Computed values

Compound; Theory; Remark; Result
reaction Ru(C2H5)Cp(CO)2* → Ru(C2H4)Cp(CO)2* + H* on Ru(10-15); harmonic transition-state theory on optB88-vdW//rev-vdW-DF2; the same calculation in rev-vdW-DF2 missed its lab check on barriers; "log10 of the rate constant of the forward reaction in s⁻¹ at 200 °C 0.5; log10 of the rate constant of the forward reaction in s⁻¹ at 300 °C 2.6; log10 of the rate constant of the forward reaction in s⁻¹ at 400 °C 4.0; log10 of the reverse rate coefficient in s⁻¹ per surface site at 300 °C, for unit coverages of the reacting species -10.3; log10 γ at 300 °C, γ = reaction probability per gas-surface collision 0.0"
Mo(C6H6)* → Mo* + C6H6* on the Mo(321) surface; harmonic transition-state theory on r²SCAN+rVV10//rev-vdW-DF2; "the same calculation in rev-vdW-DF2 missed its lab check on barriers; the barrier may be far too high, as the path may not begin at the reactant's lowest pose; DFT didn't follow the whole path"; "log10 of the rate constant of the forward reaction in s⁻¹ at 200 °C 0.6; log10 of the rate constant of the forward reaction in s⁻¹ at 300 °C 2.8; log10 of the rate constant of the forward reaction in s⁻¹ at 400 °C 4.3; log10 of the reverse rate coefficient in s⁻¹ per surface site at 300 °C, for unit coverages of the reacting species 4.1"